Within HSE06, PtTeCl2 in C2/m is found to have a calculated lowest direct bandgap of 2.51 eV.